With r2SCAN+rVV10, we obtain for dicarbonyl(cyclopentadienyl)(ethyl)ruthenium adsorbed on pristine Mo(110) (1.12 nm² cell) a shortest distance from the molecule's C to the surface's Mo of 2.04 Å, a shortest distance from the molecule's O to the surface's Mo of 2.18 Å, a shortest distance from the molecule's Ru to the surface's Mo of 2.84 Å, an elongation of the molecule's most stretched C-O bond on adsorption of 16 % and a net Bader charge of the adsorbed molecule of -2.15 e.